Ga2Al2PAs3 (space group P-4m2), -0.5% biaxial strain in the (001) plane by optB88-vdW → hole mass (harmonic mean over directions) 0.193 m_e